DFT results

Compound & Symmetry & Theory & Result \\
\hline
La3Y3In2GaGe3 & C2 & r2SCAN & density of states within about 0.4 eV of the Fermi energy 0.681 states/eV per atom; largest normal-mode wavenumber at the simulation cell's Brillouin-zone center 180.5 cm-1; alloy formation enthalpy from the Amm2 parent compounds LaYGaGe and LaYInGe 4.611 meV atom⁻¹ \\
La3Zn2 & I4/mmm & HISS & density of states within about 0.4 eV of the Fermi energy 0.765 states/eV per atom \\